We ran r²SCAN+rVV10 on substitutional Al on the Ti site at the 180° domain wall lying in the (100) plane of tetragonal BaTiO$_{3}$ (epitaxially strained to SrTiO$_{3}$ (a and b fixed), charge state q = -1, defect at fractional coordinates (0.5, 0.5, 0.5) of the non-polar parent cell, one defect per 65 Å² of wall) and found that its shortest bond length of Al at its most favorable position at the domain wall is 1.88 angstrom, its Bader charge on Al at the lowest-energy domain-wall site is 2.58 e, its shortest Al bond length in the preferred domain is 1.86 angstrom and its Bader charge on Al in the energetically favored domain is 2.58 e.

We ran r²SCAN+rVV10 on Al in place of Hf paired with a vacancy of O at the 180° domain wall on (010) in polar orthorhombic (Pca21) HfO2 (with the tetragonal pattern kept and the polar layers in register, charge +1, defect at (0, 0, 0) and (-0.25, -0.25, 0.25) of the non-polar parent's cell, 3-fold O site, one defect per 53 Å² of wall) and found that its shortest bond length of Al at its most favorable position at the domain wall is 1.80 angstrom, its Bader charge on Al at the lowest-energy domain-wall site is 2.58 e, its shortest Al bond length in the preferred domain is 1.83 angstrom and its Bader charge on Al in the energetically favored domain is 2.58 e.

We ran r²SCAN+rVV10 on an Al_Hf–V_O pair at the 180° domain wall lying in the (110) plane of the polar o-phase (Pca2₁) of Hf$_{0.5}$Zr$_{0.5}$O$_{2}$ (tetragonal mode reversed, polar layers unshifted, cations ordered in alternating (001) planes, net defect charge +1, positions (0, 0, 0) and (0.25, -0.25, -0.25) in the non-polar parent unit cell, O site with CN = 3, 74 Å² of wall per defect pair) (remark: the defect changes its form as the wall passes) and found that its shortest Al bond length in the preferred domain is 1.87 angstrom and its Bader charge on Al in the energetically favored domain is 2.59 e.